1. tetragonal Zn2TiO4: r²SCAN Δa/a (%) per 1% ΔV/V 0.32, percent change in lattice parameter c per 1% change in volume 0.36
2. MnHf4(PO4)6 (space group R-3): r²SCAN+U highest phonon frequency ω_max 1281 cm⁻¹, maximum longitudinal phonon frequency at the Gamma point 1277 cm⁻¹, mean vibrational frequency 486 cm⁻¹, first-moment Debye temperature 933 K, widest gap in the phonon density of states 282 cm⁻¹, zero-point vibrational energy (ZPVE) 90.4 meV per atom
3. MgCd7Te8 (space group F-43m): r²SCAN and r²SCAN+rVV10 (remark: signs depend on the cell's orientation) linear EO (Pockels) coefficient r41 -5.08 pm/V
4. Ba2CuO3 (space group Immm), O 1s core-level photoemission: HSE06 core-level-to-VBM binding energy difference 526.49 eV
5. antifluorite Rh2P: r²SCAN superconducting Tc (mu* = 0.10) 0.00 K, superconducting Tc (mu* = 0.16) 0.00 K
6. Cs4CaNi3F12 (space group R-3m): r²SCAN+U root-mean-square displacement of Cs along one axis at 0 K 0.044 Å, root-mean-square displacement of Ca along one axis at 0 K 0.046 Å, root-mean-square displacement of Ni along one axis at 0 K 0.042 Å, root-mean-square displacement of F along one axis at 0 K 0.066 Å
7. Mg3HgS4 (space group Pmn21): r²SCAN powder d_eff 4.45 pm/V, largest second-harmonic generation d coefficient for all-parallel polarisations 8.48 pm/V, Miller's ratio 0.102 pm/V
8. CaGaAlSe4 (space group P4/nbm): r²SCAN+rVV10 Ca c-axis RMS displacement at 298 K 0.146 Å, rms displacement of Ca perpendicular to c at 298 K 0.122 Å, Ga c-axis RMS displacement at 298 K 0.084 Å, rms displacement of Ga perpendicular to c at 298 K 0.107 Å, Al c-axis RMS displacement at 298 K 0.081 Å, rms displacement of Al perpendicular to c at 298 K 0.112 Å
9. Fe5Co3 (space group Im-3m): r²SCAN dω_max/dP 3.1 cm-1/GPa, −∂ln ν/∂ln V for the topmost phonon mode 1.95, min. Grüneisen γ (modes ≥ 50 cm-1) 1.05, bulk modulus 200 GPa
10. Sn5SeS4 (space group C2/m), n-type carriers: r²SCAN with spin–orbit coupling (remark: The undoped crystal's own electrons and holes change the coefficient by 10 μV/K or more up to 10¹⁹ per cm³ at 300 K, up to 10²⁰ at 600 K and up to 10²⁰ at 900 K, and the second set's often at heavier doping and lower temperature too. Those values hang on the gap, and on giving electrons and holes the same relaxation time. r2SCAN usually makes a gap too narrow. HSE06 gives these bands a gap of 0.13 eV) thermoelectric power at 600 K and a carrier density of 1e+18 cm⁻³ -41 μV K⁻¹, thermoelectric power at 600 K and a carrier density of 1e+19 cm⁻³ -103 μV K⁻¹, thermoelectric power at 600 K and a carrier density of 1e+20 cm⁻³ -155 μV K⁻¹, thermoelectric power at 600 K and a carrier density of 1e+21 cm⁻³ -47 μV K⁻¹
11. NbV2O6 (space group P1), evaluated at temperature T = 600 K: r²SCAN+U phonon thermal conductivity 4.5 W/m-K, κL (isotopically pure) 4.5 W/m-K, κ_lat (grain size 100 nm) 3.6 W/m-K, lattice thermal diffusivity 1.3 mm²/s, constant-volume volumetric heat capacity ρc_v 3.31 MJ/(m³ K), heat-capacity-weighted phonon–phonon linewidth in per cent of frequency 3.8
12. Ba2Ca(PO4)2 (space group C2/m), free holes: HSE06 with spin–orbit coupling (remark: The holes are so heavy that they may hop rather than move in bands, which the calculation assumes) thermoelectric power at 300 K and a carrier density of 1e+18 cm⁻³ 739 μV K⁻¹, thermoelectric power at 300 K and a carrier density of 1e+19 cm⁻³ 541 μV K⁻¹, thermoelectric power at 300 K and a carrier density of 1e+20 cm⁻³ 344 μV K⁻¹, thermoelectric power at 300 K and a carrier density of 1e+21 cm⁻³ 160 μV K⁻¹